guanajuatite (bismuth selenide) by r2SCAN+rVV10 => mean on-site force constant Φ_ii of Bi 86 N/m, mean on-site force constant Φ_ii of Se 82 N/m
ZrMn6Ge6 (P6/mmm) by r2SCAN meta-GGA => mean on-site force constant Φ_ii of Zr 147 N/m, mean on-site force constant Φ_ii of Mn 191 N/m, mean on-site force constant Φ_ii of Ge 140 N/m
triclinic GaPO3S (P1) by r2SCAN meta-GGA => mean on-site force constant Φ_ii of Ga 322 N/m, mean on-site force constant Φ_ii of P 869 N/m, mean on-site force constant Φ_ii of O 361 N/m, mean on-site force constant Φ_ii of S 199 N/m
hexagonal Ba2Ag2AsP (P-6m2) by r2SCAN+rVV10 => mean on-site force constant Φ_ii of Ba 66 N/m, mean on-site force constant Φ_ii of Ag 65 N/m, mean on-site force constant Φ_ii of As 96 N/m, mean on-site force constant Φ_ii of P 78 N/m
inverse spinel MgGa2O4 (Imma) by r2SCAN meta-GGA => mean on-site force constant Φ_ii of Mg 222 N/m, mean on-site force constant Φ_ii of Ga 307 N/m, mean on-site force constant Φ_ii of O 242 N/m
rhombohedral LaCu3S3 (R-3) by r2SCAN meta-GGA => mean on-site force constant Φ_ii of La 130 N/m, mean on-site force constant Φ_ii of Cu 47 N/m, mean on-site force constant Φ_ii of S 123 N/m
BaSnV2O8 (P-3) by r2SCAN meta-GGA => mean on-site force constant Φ_ii of Ba 62 N/m, mean on-site force constant Φ_ii of Sn 429 N/m, mean on-site force constant Φ_ii of V 823 N/m, mean on-site force constant Φ_ii of O 254 N/m
RbCr3O8 (C2/m) by r2SCAN+U => mean on-site force constant Φ_ii of Rb 31 N/m, mean on-site force constant Φ_ii of Cr 763 N/m, mean on-site force constant Φ_ii of O 274 N/m
cubic Ag3Ge5P6 (I-43m) by r2SCAN meta-GGA => mean on-site force constant Φ_ii of Ag 63 N/m, mean on-site force constant Φ_ii of Ge 178 N/m, mean on-site force constant Φ_ii of P 179 N/m
monoclinic Sr2BN2I (P2_1/m) by r2SCAN meta-GGA => mean on-site force constant Φ_ii of Sr 101 N/m, mean on-site force constant Φ_ii of B 572 N/m, mean on-site force constant Φ_ii of N 348 N/m, mean on-site force constant Φ_ii of I 33 N/m
rhombohedral Sr4NiO6 (R-3c) by r2SCAN+U => mean on-site force constant Φ_ii of Sr 137 N/m, mean on-site force constant Φ_ii of Ni 428 N/m, mean on-site force constant Φ_ii of O 144 N/m
tetragonal ZnMnGa4Se8 (P-4) by r2SCAN+rVV10 => mean on-site force constant Φ_ii of Zn 94 N/m, mean on-site force constant Φ_ii of Mn 110 N/m, mean on-site force constant Φ_ii of Ga 158 N/m, mean on-site force constant Φ_ii of Se 134 N/m
monoclinic Ca2ScSbO6 (P2_1/c) by r2SCAN meta-GGA => mean on-site force constant Φ_ii of Ca 123 N/m, mean on-site force constant Φ_ii of Sc 265 N/m, mean on-site force constant Φ_ii of Sb 607 N/m, mean on-site force constant Φ_ii of O 199 N/m
Ba2ScAsO6 (Fm-3m) by r2SCAN meta-GGA => mean on-site force constant Φ_ii of Ba 150 N/m, mean on-site force constant Φ_ii of Sc 205 N/m, mean on-site force constant Φ_ii of As 446 N/m, mean on-site force constant Φ_ii of O 175 N/m
B33 HfNi by r2SCAN meta-GGA => mean on-site force constant Φ_ii of Hf 146 N/m, mean on-site force constant Φ_ii of Ni 117 N/m
orthorhombic rubidium permanganate (RbMnO4) (Pnma) by r2SCAN meta-GGA => mean on-site force constant Φ_ii of Rb 31 N/m, mean on-site force constant Φ_ii of Mn 1142 N/m, mean on-site force constant Φ_ii of O 286 N/m
tetragonal Ba2CuUO6 (I4/m) by r2SCAN meta-GGA => mean on-site force constant Φ_ii of Ba 83 N/m, mean on-site force constant Φ_ii of Cu 174 N/m, mean on-site force constant Φ_ii of U 674 N/m, mean on-site force constant Φ_ii of O 140 N/m
orthorhombic BaCaZnAs2 (Cmc2_1) by r2SCAN+rVV10 => mean on-site force constant Φ_ii of Ba 66 N/m, mean on-site force constant Φ_ii of Ca 88 N/m, mean on-site force constant Φ_ii of Zn 71 N/m, mean on-site force constant Φ_ii of As 99 N/m
orthorhombic SrZnZr2N4 (Cmcm) by r2SCAN meta-GGA => mean on-site force constant Φ_ii of Sr 122 N/m, mean on-site force constant Φ_ii of Zn 231 N/m, mean on-site force constant Φ_ii of Zr 243 N/m, mean on-site force constant Φ_ii of N 196 N/m
NiC2O4 (P21/c) by r2SCAN+U => mean on-site force constant Φ_ii of Ni 198 N/m, mean on-site force constant Φ_ii of C 891 N/m, mean on-site force constant Φ_ii of O 448 N/m
tetragonal Ca5Bi3F (I4/mcm) by r2SCAN+rVV10 => mean on-site force constant Φ_ii of Ca 65 N/m, mean on-site force constant Φ_ii of Bi 76 N/m, mean on-site force constant Φ_ii of F 71 N/m
RbOH·H2O (Cmc21) by r2SCAN meta-GGA => mean on-site force constant Φ_ii of Rb 38 N/m, mean on-site force constant Φ_ii of O 382 N/m, mean on-site force constant Φ_ii of H 226 N/m
Sr3ScCrO6 (R-3c) by r2SCAN+U => mean on-site force constant Φ_ii of Sr 131 N/m, mean on-site force constant Φ_ii of Sc 274 N/m, mean on-site force constant Φ_ii of Cr 385 N/m, mean on-site force constant Φ_ii of O 161 N/m
Sr6CuRu2O12 (C2/m) by r2SCAN meta-GGA => mean on-site force constant Φ_ii of Sr 108 N/m, mean on-site force constant Φ_ii of Cu 185 N/m, mean on-site force constant Φ_ii of Ru 575 N/m, mean on-site force constant Φ_ii of O 161 N/m
VF5 (P212121) by r2SCAN+rVV10 => mean on-site force constant Φ_ii of V 714 N/m, mean on-site force constant Φ_ii of F 186 N/m
FeCo3 (P4/mmm) by r2SCAN meta-GGA => mean on-site force constant Φ_ii of Fe 193 N/m, mean on-site force constant Φ_ii of Co 167 N/m
trigonal InGeO3 (P-31m) by r2SCAN meta-GGA => mean on-site force constant Φ_ii of In 282 N/m, mean on-site force constant Φ_ii of Ge 439 N/m, mean on-site force constant Φ_ii of O 222 N/m
orthorhombic Ba4AgCuO6 (Cmcm) by r2SCAN meta-GGA => mean on-site force constant Φ_ii of Ag 156 N/m, mean on-site force constant Φ_ii of Ba 103 N/m, mean on-site force constant Φ_ii of Cu 362 N/m, mean on-site force constant Φ_ii of O 119 N/m
triclinic SrZnNi(PO4)2 (P-1) by r2SCAN+U => mean on-site force constant Φ_ii of Sr 101 N/m, mean on-site force constant Φ_ii of Zn 173 N/m, mean on-site force constant Φ_ii of Ni 201 N/m, mean on-site force constant Φ_ii of P 992 N/m, mean on-site force constant Φ_ii of O 335 N/m
tetragonal Ba4SrF10 (I4/m) by r2SCAN meta-GGA => mean on-site force constant Φ_ii of Ba 119 N/m, mean on-site force constant Φ_ii of Sr 108 N/m, mean on-site force constant Φ_ii of F 59 N/m
trigonal CaMg2As2 (P-3m1) by r2SCAN meta-GGA => mean on-site force constant Φ_ii of Ca 63 N/m, mean on-site force constant Φ_ii of Mg 91 N/m, mean on-site force constant Φ_ii of As 113 N/m
orthorhombic copper germanate by r2SCAN+rVV10 => mean on-site force constant Φ_ii of Cu 237 N/m, mean on-site force constant Φ_ii of Ge 559 N/m, mean on-site force constant Φ_ii of O 274 N/m